DFT results

formula  system  theory  remark  initial-state chemical shift of the In 1s binding energy from its mean in the defect-free film [eV]  initial-state indium 1s core-electron binding energy minus that of the same atom without the defect [eV]
InGaZnO4 (amorphous, quench rate = 270 K/ps)  In atom (bonded to 6 O; to 5 O without the defect; 2.87 Å from the defect) at interstitial H (charge -1; as a hydroxyl; nearest metals Ga at 2.5 Å, Zn at 2.6 Å, Zn at 2.7 Å, In at 2.7 Å and Zn at 2.8 Å)  r²SCAN  not checked against measurements; a learned potential made the glass; it may ionize in a larger cell; metals trap two of the electrons, and in HSE06 such forms are almost never as stable as charge +1; includes a lasting rearrangement of the glass; without the cell's charged background, about 0.2 eV higher per unit of positive charge; with the core hole its sign may differ  -0.02  -0.27